RhNiMn6 [P4/mmm, #123]
functional: r²SCAN
ρλ along the worst axis: 18.0 ×10⁻¹⁶ Ω m²
spin polarization of the current: -42 %

InCuAu2 [I-4m2, #119]
functional: r²SCAN
ρλ along the worst axis: 10.9 ×10⁻¹⁶ Ω m²

Al2FeY6 [P-62m, #189]
functional: r²SCAN
ρλ along the worst axis: 51.7 ×10⁻¹⁶ Ω m²
spin polarization of the current: 12 %

Sc5Ge2Sb2 [Cmce, #64]
functional: r²SCAN
ρλ along the worst axis: 45.0 ×10⁻¹⁶ Ω m²
spin polarization of the current: 22 %

La5GeS5 [C2/m, #12]
functional: r2SCAN+rVV10
ρλ along the worst axis: 57.3 ×10⁻¹⁶ Ω m²

Ga2YGe2 [P-3m1, #164]
functional: r²SCAN
ρλ along the worst axis: 41.6 ×10⁻¹⁶ Ω m²

PtBa5 [Pmma, #51]
functional: r²SCAN
ρλ along the worst axis: 97.6 ×10⁻¹⁶ Ω m²
spin polarization of the current: 18 %

DyB2C2 [P4/mbm, #127]
functional: r²SCAN
ρλ along the worst axis: 15.5 ×10⁻¹⁶ Ω m²